Calculated properties

Formula	Case	Functional	Remark	log10 of the elementary-step rate per free surface site in s⁻¹ from the gas at p = 1 Torr and T = 25 °C	log10 of the elementary-step rate per free surface site in s⁻¹ from the gas at p = 1 Torr and T = 250 °C	log10 of the elementary-step rate per free surface site in s⁻¹ from the gas at p = 1 Torr and T = 600 °C	Common logarithm of the rate coefficient in s⁻¹ for crossing the barrier from the adsorbed state at 25 °C	Common logarithm of the rate coefficient in s⁻¹ for crossing the barrier from the adsorbed state at 250 °C	Common logarithm of the rate coefficient in s⁻¹ for crossing the barrier from the adsorbed state at 600 °C
(2×1)-reconstructed Si(100) surface with each dimer atom capped by a single H	etch step (*Si)2(*SiH)Si(OH) + HF(g) → (*Si)(*SiH)SiF(OH) + *SiH (HF breaking the Si-Si back bond), 1.18 nm² cell	transition-state theory on HSE06-D3(BJ)//r²SCAN+rVV10	r2SCAN+rVV10 missed its lab check on barriers; a lower path may exist	-21.4	-11.1	-5.6	-19.1	-5.7	1.5